crystal; space group; case; method; Seebeck coefficient S at T = 900 K and doping concentration 1e+18 cm⁻³ [μV K⁻¹]; Seebeck coefficient S at T = 900 K and doping concentration 1e+19 cm⁻³ [μV K⁻¹]; Seebeck coefficient S at T = 900 K and doping concentration 1e+20 cm⁻³ [μV K⁻¹]; Seebeck coefficient S at T = 900 K and doping concentration 1e+21 cm⁻³ [μV K⁻¹]
BaZrWO6; P-31c; n-type conduction; r2SCAN+SOC; -814; -615; -417; -218